Computed values

When tetragonal CoPdP (P4/nmm) is calculated with r2SCAN, the volume is 12.4 Å³ per atom.
We ran N12 on cubic ordered Al0.75In0.25N (P-43m) and found that its volume is 11.3 Å³ per atom.
When rhombohedral AsGa2Al2N5 (R3m) is calculated with r2SCAN, the volume is 11.8 Å³ per atom.
When orthorhombic ordered CdS0.25Se0.25Te0.5 (Pmm2) is calculated with r2SCAN, the volume is 24.9 Å³ per atom.